Calculated properties

* amorphous InGaZnO4 of low density (4.75 g/cm³), In atom (bonded to 6 O; 3.96 Å from the defect) at interstitial H (charge -1; as a hydroxyl; nearest metals Zn at 2.4 Å, In at 2.5 Å, Zn at 2.5 Å, Zn at 2.9 Å and Ga at 3.1 Å): DFT (r2SCAN) (remark: not checked against measurements; a learned potential made the glass; metals trap two of the electrons, and in HSE06 such forms are almost never as stable as charge +1; without the cell's charged background, about 0.2 eV higher per unit of positive charge; with the core hole its sign may differ) initial-state In 1s binding-energy shift (relative to its element's mean in the defect-free film) -0.19 eV, initial-state In 1s binding-energy shift (relative to the same atom without the defect) 0.09 eV